Calculated properties

Compound  System  Functional  Remark  Result
free pair of neutral lutetium and hafnium atoms  lowest state found, referenced to the free atoms  scalar-relativistic PBE0  not checked against measurements  interaction energy at a separation of 0.9 Å 427.9 eV; interaction energy at a separation of 1 Å 254.0 eV
bare TiN(100) versus amorphous SiO2 with 4.1 OH per nm²  initial uptake of tricarbonyl(trimethylenemethane)ruthenium after the inhibitor butylamine (100 Pa; a full layer wherever it stays), precursor at 10 Pa  transition-state theory on optB88-vdW//r2SCAN+rVV10 (no better than guessing on published processes)  r2SCAN+rVV10 missed its lab check on sticking probabilities; first steps on ideal surfaces, not a film's selectivity; one patch of a glass that a learned potential made; the reference surface relaxed to a lower form; the slab has a lower form; this approach missed its lab check on selectivity; uptake on TiN(100) may be too low  log₁₀ of the uptake-rate ratio of TiN(100) to SiO2 at 150 °C -43.8
baddeleyite-type hafnium oxide  lead at the hafnium position (Pb_Hf), q = 0  DFT-r2SCAN  -  Bader atomic charge at a single Hf site (distance to defect centre: 3.6 Å) 2.65 e; Bader atomic charge at a single O site (distance to defect centre: 3.6 Å) -1.29 e
Cu at the Σ3 (111)[1-10] symmetric tilt grain boundary in bcc Mo  substitutional (Mo replaced), solute loading 2.91 atoms per nm²  DFT-r2SCAN  -  smallest distance between an copper atom and any molybdenum atom 2.41 Å; Q_Bader of solute Cu -0.67 e; expansion normal to the boundary relative to the clean boundary -0.18 Å